PBEsol+D3 predicts that a two-dimensional (2D) nanosheet of ZnGeBr₆ (No. 146) (number of layers: 2) has an electron affinity of 5.55 eV.
LAK gives a (110) slab of Na₂HgO₂ (thickness ≈ 7 Å) an electron affinity of 2.75 eV.
RPBE+D3 gives a two-dimensional (2D) nanosheet of SiS₂ (No. 137) (1L) an electron affinity of 3.77 eV.
r²SCAN+D4 gives the InAl₂Sb₃ (100) surface (No. 119) (d_slab = 8.9 Å) an electron affinity of 3.98 eV.
PBEsol gives the NaTlGeF₆ (110) surface (No. 216) (d_slab = 11.7 Å) an electron affinity of 2.37 eV.
PBEsol gives a (112̄0) slab of InBP₂ (approximately 7 Å thick, indexed in the ordered unit cell, with As on the outermost P sites) an electron affinity of 4.40 eV.
RPBE predicts that the (110) surface of cubic BAs (F-43m) (8.5 Å film) has an electron affinity of 4.59 eV.
r²SCAN+D3(BJ) gives the wurtzite ZnTe (112̄0) surface (No. 186) (d_slab = 8.5 Å) an electron affinity of 2.97 eV. When ZnTe (F-43m) is measured, the electron affinity is 3.5 eV (300 K).
PBEsol predicts that a two-dimensional (2D) nanosheet of Mg₂SnBr₆ has an electron affinity of 3.56 eV.
HSE06 gives a (010) film of SiCO4 (about 8 Å thick (on the ordered crystal's own axes), with Se for the outermost O) an electron affinity of 3.19 eV.
HSE06@PBE predicts that a (001) slab of Na₃PS₄ (approximately 14 Å thick, indexed in the ordered unit cell, with O on the outermost S sites) has an electron affinity of 2.25 eV.
HSE06@PBE predicts that the 3C-GaP (110) surface (d_slab = 11.7 Å) has an electron affinity of 3.90 eV. Experiment gives it an electron affinity of 3.45 eV (single crystal, (110) face, cleaved surface, approximate preliminary value, photoemission).
r2SCAN gives the (110) surface of AlN (F-43m) (18.6 Å film) an electron affinity of 2.57 eV. Measurements on AlN (wurtzite, P63mc) find an electron affinity of 1.9 eV (298 K).
PBEsol gives the Cu₂GeSe₃ (010) surface (No. 9) (d_slab = 17.6 Å) an electron affinity of 4.78 eV.
PBEsol gives the Ge₂Sb₂Te₅ (010) surface (No. 8) (d_slab = 12.0 Å) an electron affinity of 4.16 eV.
PBE+D3(BJ) gives a two-dimensional (2D) nanosheet of beta-ZrNCl (number of layers: 3) an electron affinity of 4.75 eV.
LDA predicts that the NaSbTe₂ (112̄0) surface (No. 166) (d_slab = 4.4 Å) has an electron affinity of 3.37 eV.
HSE06@PBE predicts that the (100) surface of GeSiO4 (Pmn21) (5.6 Å film) has an electron affinity of 4.78 eV.
PBE gives the Na₂MnCl₄ (010) surface (No. 55) (d_slab = 18.1 Å) an electron affinity of 3.37 eV.
HSE06 predicts that the chalcopyrite CuGaSe₂ (110) surface (No. 122) (d_slab = 3.9 Å) has an electron affinity of 3.36 eV. When CuGaSe2 (I-42d) is measured, the electron affinity is 4 eV.
r²SCAN+D4 predicts that a two-dimensional (2D) nanosheet of BiSbTe₃ (No. 10) (number of layers: 2) has an electron affinity of 4.25 eV.
PBE+D3 gives the (100) surface of In2GaAs3 (Imm2) (8.4 Å film) an electron affinity of 3.90 eV.
HSE06@PBE predicts that the (010) surface of orthorhombic ZnSiN2 (Pna21) (9.5 Å film) has an electron affinity of 3.28 eV.
PBE gives a neutral Te vacancy (next to 1 Sb and 2 Sc) in a sheet of Bi2ScSbSe2Te4 (20-atom cell) an electron affinity of 4.52 eV.
LDA predicts that a two-dimensional (2D) nanosheet of Bi₂Sb₂Se₃Te₃ (No. 6) (1L) has an electron affinity of 5.05 eV.
HSE06@PBE gives the cubic PbF₂ (111) surface (d_slab = 6.8 Å) an electron affinity of 1.81 eV.
PBEsol gives the AgCrSeTe (112̄0) surface (No. 160) (d_slab = 4.3 Å) an electron affinity of 5.19 eV.
r2SCAN predicts that the Sc₂InAlN₄ (112̄0) surface (No. 166) (d_slab = 6.3 Å) has an electron affinity of 3.27 eV.
HSE06 gives a (110) slab of SiO₂ (approx. thickness 11 Å, S instead of the outermost O) an electron affinity of 3.57 eV.
PBEsol gives the Ba₃In₂O₆ (101) surface (No. 139) (d_slab = 8.2 Å) an electron affinity of 3.44 eV.
PBE predicts that the Sc₂AlN₃ (001) surface (No. 12) (d_slab = 17.7 Å) has an electron affinity of 2.92 eV.
PBE predicts that the In₂SbAs (100) surface (No. 115) (d_slab = 20.4 Å) has an electron affinity of 4.45 eV.